First-principles data

orthorhombic LiGaSe$_{2}$ (Pna2$_{1}$) by GGA-PBE => calculated direct band gap 2.07 eV [measured: band gap 3.57 eV]